Simulation summary

compound	case	theory	remark	result
single Fe atom on freestanding monolayer h-BN with one B vacancy	at the energy maximum along the penetration reaction coordinate	r2SCAN+rVV10	-	out-of-plane distance from the centre plane of the sheet 0.06 Å; Fe Bader charge 1.51 e; m_Hirshfeld(Fe) 3.90 μB; net magnetic moment (spin) 5 μB; nearest-neighbor Fe–N distance 1.79 Å; deformation energy, E_def, of the 2D sheet 0.84 eV
one Cu atom on free-standing graphene with a single C vacancy under 4% biaxial tensile strain	at the energy maximum along the penetration reaction coordinate	r2SCAN+rVV10	-	out-of-plane distance from the centre plane of the sheet 0.00 Å; Cu Bader charge 0.63 e; m_Hirshfeld(Cu) 0.76 μB; net magnetic moment (spin) 3 μB; nearest-neighbor Cu–C distance 1.78 Å; deformation energy, E_def, of the 2D sheet 0.41 eV
one In atom on a free-standing trigonal-prismatic (1H) WSe₂ monolayer lacking one Se atom in the upper face and the Se atom directly beneath it	at the energy maximum along the penetration reaction coordinate	r2SCAN+rVV10	the saddle is unconfirmed	out-of-plane distance from the centre plane of the sheet 1.69 Å; In Bader charge 0.34 e; m_Hirshfeld(In) 0.01 μB; net magnetic moment (spin) 1 μB; nearest-neighbor In–W distance 2.68 Å; deformation energy, E_def, of the 2D sheet 4.04 eV
one V atom on free-standing pristine monolayer 1H-MoS2	where it lands	r2SCAN+rVV10	this method missed its lab check	out-of-plane distance from the centre plane of the sheet 2.83 Å
one Al atom on free-standing monolayer 1H-MoS2 with a 21.8° tilt boundary of pentagons and heptagons, with S-S bonds	at the transition state for passing through	r2SCAN+rVV10	the highest hop lies on one face, not in the crossing	out-of-plane distance from the centre plane of the sheet 3.48 Å; Al Bader charge 0.96 e; nearest-neighbor Al–S distance 2.50 Å; deformation energy, E_def, of the 2D sheet 0.14 eV
isolated sulfur atom on freestanding graphene with a one-ring, six-atom nanopore whose 6 rim carbons are replaced by oxygen	activated complex for permeation	r2SCAN+rVV10	-	out-of-plane distance from the sheet's midplane 0.01 Å; Bader charge q on the S atom -0.02 e; magnetic moment in the PAW sphere of S 1.14 μB; minimum guest-to-sheet sulfur–oxygen distance r_min 2.84 Å; largest atomic shift in the 2D host lattice 0.02 Å; membrane deformation energy 0.01 eV
lone Ni atom on a free-standing 1H-MoS₂ sheet, one layer thick, with Re substituting for one Mo	at the energy maximum along the penetration reaction coordinate	r2SCAN+rVV10	-	out-of-plane distance from the centre plane of the sheet 0.00 Å; Ni Bader charge 0.25 e; m_Hirshfeld(Ni) 0.23 μB; net magnetic moment (spin) 1 μB; nearest-neighbor Ni–Mo distance 2.22 Å; nearest-neighbor Ni–Re distance 2.23 Å
single Ta atom on freestanding 1T-PtSe₂ monolayer with two Se vacancies at nearest sites on opposite faces	as adsorbed	r2SCAN+rVV10	this method missed its lab check	out-of-plane distance from the centre plane of the sheet 0.53 Å
one Re atom on free-standing pristine monolayer 1H-MoSe2	where it lands	r2SCAN+rVV10	this method missed its lab check	out-of-plane distance from the centre plane of the sheet 2.65 Å
lone Na atom on a substrate-free h-BN monolayer with a four-atom hole left by taking out one N and its three nearest neighbours	at the energy maximum along the penetration reaction coordinate	r2SCAN+rVV10	-	out-of-plane distance from the centre plane of the sheet 0.57 Å; Na Bader charge 0.90 e; m_Hirshfeld(Na) 0.00 μB; net magnetic moment (spin) 1 μB; nearest-neighbor Na–N distance 2.44 Å; nearest-neighbor Na–B distance 2.78 Å
one Co atom on a free-standing trigonal-prismatic (1H) WSe₂ monolayer lacking one Se atom in the upper face and the Se atom directly beneath it	at the energy maximum along the penetration reaction coordinate	r2SCAN+rVV10	-	out-of-plane distance from the centre plane of the sheet 0.00 Å; Co Bader charge -0.46 e; m_Hirshfeld(Co) 1.19 μB; net magnetic moment (spin) 1 μB; nearest-neighbor Co–W distance 2.21 Å; deformation energy, E_def, of the 2D sheet 3.56 eV
single lead atom on free-standing graphene with a divacancy whose 4 rim carbons each carry one H	at the energy maximum along the penetration reaction coordinate	r2SCAN+rVV10	-	out-of-plane distance from the centre plane of the sheet 0.00 Å; Pb Bader charge 1.17 e; m_Hirshfeld(Pb) 0.00 μB; net magnetic moment (spin) 0 μB; nearest-neighbor Pb–C distance 2.30 Å; deformation energy, E_def, of the 2D sheet 5.66 eV
one P atom on free-standing pristine monolayer h-BN	at the transition state for passing through	r2SCAN+rVV10	bonds of the sheet break open; the guest pulls one of the sheet's atoms from its place	out-of-plane distance from the sheet's midplane 0.65 Å; Bader charge q on the P atom 0.00 e; magnetic moment in the PAW sphere of P 0.26 μB; minimum guest-to-sheet phosphorus–nitrogen distance r_min 1.63 Å; minimum guest-to-sheet phosphorus–boron distance r_min 1.76 Å; largest atomic shift in the 2D host lattice 1.51 Å
one Na atom on free-standing graphene with a divacancy whose 4 rim atoms are replaced by N	where it lands	r2SCAN+rVV10	this method missed its lab check	out-of-plane distance from the centre plane of the sheet 1.26 Å
one Pt atom on suspended single-layer h-BN with a double vacancy	as adsorbed	r2SCAN+rVV10	this method missed its lab check	out-of-plane distance from the centre plane of the sheet 0.76 Å
Ag adatom on substrate-free graphene with a 5/7-ring tilt grain boundary of misorientation 21.8°	as adsorbed	r2SCAN+rVV10	this method missed its lab check	out-of-plane distance from the centre plane of the sheet 2.47 Å
Hf (single atom) / free-standing pristine 1L InSe	as adsorbed	r2SCAN+rVV10	this method missed its lab check; the atom pulls one of the sheet's from its place	out-of-plane distance from the centre plane of the sheet 3.12 Å
one Pt atom on free-standing graphene with a four-atom hole (one C and its three neighbours)	where it lands	r2SCAN+rVV10	this method missed its lab check	out-of-plane distance from the centre plane of the sheet 0.01 Å
one Fe atom on suspended graphene with a tetravacancy of one C and its three nearest neighbours, mono-H-terminated at all 6 rim atoms	as adsorbed	r2SCAN+rVV10	this method missed its lab check	out-of-plane distance from the centre plane of the sheet 1.20 Å
one Ag atom on free-standing pristine monolayer 1T-SnS2	where it lands	r2SCAN+rVV10	this method missed its lab check	out-of-plane distance from the centre plane of the sheet 2.94 Å
single Al atom on freestanding 1T-ZrS₂ monolayer with two S vacancies at nearest sites on opposite faces	at the energy maximum along the penetration reaction coordinate	r2SCAN+rVV10	-	out-of-plane distance from the centre plane of the sheet 0.00 Å; Al Bader charge 0.28 e; nearest-neighbor Al–Zr distance 2.66 Å; deformation energy, E_def, of the 2D sheet 1.41 eV
isolated Hf atom on suspended pristine bilayer SiO₂ (hexagonal)	at its most stable site	r2SCAN+rVV10	a lower state that displaces an atom of the sheet isn't counted	out-of-plane distance from the centre plane of the sheet 2.61 Å; Hf Bader charge 1.33 e; m_Hirshfeld(Hf) 1.59 μB; net magnetic moment (spin) 2 μB; nearest-neighbor Hf–O distance 1.93 Å; nearest-neighbor Hf–Si distance 2.65 Å
one K atom on a free-standing trigonal-prismatic (1H) WSe₂ monolayer lacking one Se atom in the upper face and the Se atom directly beneath it	at the energy maximum along the penetration reaction coordinate	r2SCAN+rVV10	the top is a crossing of two electronic states; the highest hop lies on one face, not in the crossing	out-of-plane distance from the centre plane of the sheet 2.27 Å; K Bader charge 0.84 e; m_Hirshfeld(K) 0.00 μB; net magnetic moment (spin) 1 μB; nearest-neighbor K–Se distance 3.41 Å; nearest-neighbor K–W distance 3.65 Å
one calcium atom on an unsupported, defect-free monolayer of 1H-WS₂	at the energy maximum along the penetration reaction coordinate	r2SCAN+rVV10	-	out-of-plane distance from the centre plane of the sheet 0.00 Å; Ca Bader charge 1.16 e; m_Hirshfeld(Ca) 0.00 μB; net magnetic moment (spin) 0 μB; nearest-neighbor Ca–W distance 2.30 Å; nearest-neighbor Ca–S distance 2.42 Å
one Ir atom on free-standing monolayer h-BN with a six-atom hole (one ring)	where it lands	r2SCAN+rVV10	this method missed its lab check	out-of-plane distance from the centre plane of the sheet 0.00 Å
single Pb adatom on a free-standing pristine 1T-SnS₂ monolayer	as adsorbed	r2SCAN+rVV10	this method missed its lab check	out-of-plane distance from the centre plane of the sheet 3.22 Å
one Li atom on free-standing pristine monolayer h-BN, at 4% biaxial tension	at the energy maximum along the penetration reaction coordinate	r2SCAN+rVV10	-	out-of-plane distance from the centre plane of the sheet 0.03 Å; Li Bader charge 0.81 e; m_Hirshfeld(Li) 0.05 μB; net magnetic moment (spin) 1 μB; nearest-neighbor Li–N distance 1.61 Å; nearest-neighbor Li–B distance 1.73 Å
one Ru atom on free-standing monolayer h-BN with a six-atom hole (one ring) whose 6 rim atoms each carry one H	where it lands	r2SCAN+rVV10	this method missed its lab check; the atom pulls one of the sheet's from its place	out-of-plane distance from the centre plane of the sheet 0.28 Å
one Co atom on free-standing monolayer 1H-WS2 with a vacancy of one W and all its six S neighbours	where it lands	r2SCAN+rVV10	this method missed its lab check	out-of-plane distance from the centre plane of the sheet 0.00 Å
one Ag atom on free-standing monolayer 1H-MoSe2 with two Se vacancies, one in each face and as close as they can be	where it lands	r2SCAN+rVV10	this method missed its lab check	out-of-plane distance from the centre plane of the sheet 2.24 Å
one Bi atom on free-standing monolayer 1H-TaS2 with two S vacancies, one in each face and as close as they can be	at the transition state for passing through	rev-vdW-DF2	-	out-of-plane distance from the centre plane of the sheet 0.19 Å; Bi Bader charge -0.37 e; m_Hirshfeld(Bi) 0.00 μB; net magnetic moment (spin) 0 μB; nearest-neighbor Bi–Ta distance 2.63 Å; deformation energy, E_def, of the 2D sheet 2.47 eV
one Nb atom on a free-standing trigonal-prismatic (1H) NbS₂ monolayer lacking one S atom in the upper face and the S atom directly beneath it	at the energy maximum along the penetration reaction coordinate	rev-vdW-DF2	-	out-of-plane distance from the centre plane of the sheet 1.21 Å; Nb Bader charge 0.74 e; m_Hirshfeld(Nb) 0.00 μB; net magnetic moment (spin) 0 μB; nearest-neighbor Nb–S distance 2.38 Å; minimum Nb-Nb distance 2.71 Å